DFT results

Within r2SCAN+rVV10, Ba6Te5 (C2/m) is found to have a nearest-neighbour Ba–Te distance of 3.43 Å.
As₄AuNi (P2₁/c) was studied in r²SCAN, where its nearest-neighbour Ni–As distance equals 2.37 Å and its nearest-neighbour Au–As distance equals 2.57 Å.